DFT results

[PBE0-D3(BJ)] gaseous ReBr6 (remark: spin-orbit coupling is treated only roughly): interatomic distance between the central rhenium atom and the bromine atom of the ligand = 2.433 angstrom, IAO charge on the central Re = 1.08 e, Bader partial charge on the Re centre = 1.78 e
[PBE0-D3(BJ)] gaseous ReBr (remark: a ground state's spin is unsure): interatomic distance between the central rhenium atom and the bromine atom of the ligand = 2.319 angstrom, IAO charge on the central Re = 0.25 e, Bader partial charge on the Re centre = 0.39 e